Simulation summary

An In_Co^× center in Zr3Co2In3 (P31m, trigonal) (24-atom supercell) was studied in HSEsol, where its electronic DOS in a window of about ±0.4 eV centered on the Fermi energy equals 0.373 states/eV per atom.
A neutral Ni vacancy in Ba2RhNi (R3m) (28-atom cell) was studied in SOGGA, where its electronic DOS in a window of about ±0.4 eV centered on the Fermi energy equals 1.108 states/eV per atom, its spin polarization near EF equals -0.05 %, its total spin magnetic moment of the cell equals 0.102 Bohr magnetons and its maximum atom-resolved spin moment equals 0.003 Bohr magnetons.
Within HSE06 hybrid DFT, Nb3Ir5 (Amm2, orthorhombic) is found to have an E_f of -0.67 eV atom⁻¹.
The (100) surface plane of Ta2WSi2 (P4/mbm, tetragonal) (13.1 Å thick layer) was studied in r2SCAN+SOC, where its electronic DOS in a window of about ±0.2 eV centered on the Fermi energy equals 0.398 states/eV per atom.
A V_O^× center (next to 1 Cd, 1 Mg and 4 Zn) in MgCdZn2O4 (Cmmm, orthorhombic) (32-atom supercell) was studied in HSE06 hybrid DFT, where its calculated largest energy gap near the Fermi level equals 1.942 eV and its calculated gap between the highest occupied and lowest unoccupied levels equals 1.942 eV.
The (11-20) surface plane of CsAgTeCl6 (P312, trigonal) (6.9 Å thick layer) was studied in DFT-LDA, where its EA equals 4.70 eV.
Within AM05, the (100) surface plane of Mn4RhCo3 (I4/mmm, tetragonal) (8.1 Å thick layer) is found to have a net magnetization of 2.20 μB/atom.
A Sn_Al center (site 1 of 3) in Cu4ZnAl3 (Pmma, orthorhombic) (site fraction 1/12) was studied in DFT-LDA, where its electronic DOS in a window of about ±0.4 eV centered on the Fermi energy equals 0.221 states/eV per atom.
The (001) surface plane of Ba2Se3 (P-1, triclinic) (6.5 Å thick layer) was studied in r2SCAN meta-GGA, where its valence band maximum below the vacuum level equals 4.12 eV.
Within r2SCAN+D3(BJ), Te substituting for Cl in YOCl (R-3m) (1 in 8) (remark: doubtful: differences from other cells or methods may come from unequal k-meshes, smearings or other settings) is found to have a maximum atom-resolved spin moment of 0.661 Bohr magnetons.
Within RS-DDH, Ge substituting for Nb in palmierite-type Ba3Nb2O8 (R-3m) (1 in 4) is found to have a total spin magnetic moment of the cell of 1 Bohr magnetons.
Within DFT-LDA, SrS3 (P-42_1m, tetragonal) is found to have an effective mass of electrons of 0.51 m_0.
An Y_Sc^× center (site 4 of 5) in YSc5AlN7 (Cm, monoclinic) (28-atom supercell) was studied in HSE06 hybrid DFT, where its calculated largest energy gap near the Fermi level equals 1.174 eV and its calculated gap between the highest occupied and lowest unoccupied levels equals 1.174 eV.
Within PET-MAD-S 1.6 (machine-learned potential), Cs2GeF2BrCl3 (Fmm2, orthorhombic) is found to have an ω_max(Γ) of the simulation cell of 575.9 cm-1.
The (010) surface plane of V9W (P2_1/m, monoclinic) (8.4 Å thick layer) was studied in r2SCAN+SOC, where its workfunction equals 4.87 eV.
The (100) surface plane of Mg2YIn3 (Cmmm, orthorhombic) (6.8 Å thick layer) was studied in GGA-PBEsol, where its workfunction equals 3.70 eV.